full-Heusler VFe$_2$Al | MACE-MPA-0 (machine-learned potential) | V/N 11.7 Å^3/atom
tetragonal Co1 Ga8 Y2 [P4/mmm, no. 123], +2.4% biaxial strain parallel to (110) | r²SCAN+SOC | V/N 18.4 Å^3/atom